- Se vacancy with one Cl atom added, near the a-HfO2/ML-WSe2 interface, d = 1.6 Å from interface 1 into ML WSe2: HISS (remark: one site in one model; shallow levels aren't counted; its depth differs with its charge) stable defect charge at EF = EV of 1L-WSe2 1 e, q_stable (EF = E_CBM of monolayer WSe2) -2 e
- interstitial H defect in the near-interface region of an amorphous Al2O3/monolayer WSe2 stack, ML WSe2, d = 0.4 Å from interface 2, coordinated by 1 O for q = +1 and by 2 Al for q = -1: r2SCAN+rVV10 (remark: one site in one model; shallow levels aren't counted; its depth differs with its charge) stable defect charge at EF = EV of 1L-WSe2 1 e, q_stable (EF = E_CBM of monolayer WSe2) -1 e